Calculated properties

MACE-MPA-0 (machine-learned potential) gives Cu substituting for Ni in Ni2AgSn (Fm-3m) (1 in 16) a substitutional energy of 0.17 eV. DFT-PBE predicts that the (10-10) face of ZrN (zirconium nitride) (P6<sub>3</sub>/mmc, No. 194) (11.0 Å thick layer) (remark: doubtful: it includes the strain energy of another functional's geometry) has a specific surface energy of 1.58 J m-2.